[GGA-PBEsol] orthorhombic Ag3SiTe4 (space group Pmn21, no. 31), (1 1 0) facet, 11.3 Å slab: WF = 5.00 eV